crystal	system	theory	remark	result
pristine Cu(100)	ordered monolayer of the thiol C11H24OS (R-SH → RS* + ½ H2, R = 11-hydroxyundecyl)	rev-vdW-DF2	this kind of calculation missed its lab check; without the metal adatoms that real thiolates bind	coverage Γ of lowest E per molecule (tested at 3.94, 4.51 and 5.26) 3.94 molecules/nm²
bare (-111)-oriented monoclinic HfO2 surface	ordered monolayer of the phosphonic acid C11H25O3P (R-PO(OH)2 → RPO3H* + H*, R = undecyl, H* on a surface anion)	BEEF-vdW on rev-vdW-DF2 geometries	this kind of calculation missed its lab check; at one density or more, a proton has passed between the heads, so the equation gives their average form; at one density or more, protons moved, so the layer isn't quite the equation's product	optimal packing density in terms of energy per molecule, comparing 2.29 and 4.58 2.29 molecules/nm²